BaSnS2 (space group P21/c), (010) surface, 12.1 Å film / HSE06@PBE / conduction band minimum below the vacuum level: 1.7 eV
(11-20) trigonal SnGe surface (space group P3m1, No. 156), slab thickness 6.5 Å, H-passivated / DFT-r2SCAN / conduction band minimum below the vacuum level: 3.7 eV
(11-20) trigonal InGaAlAs3 surface (space group P3m1, No. 156), slab thickness = 4.1 Å / PBEsol+D3 / conduction band minimum below the vacuum level: 3.7 eV
(100) orthorhombic Ga5NP3As surface (space group Imm2, No. 44), slab thickness = 5.6 Å / r2SCAN0 / conduction band minimum below the vacuum level: 4.5 eV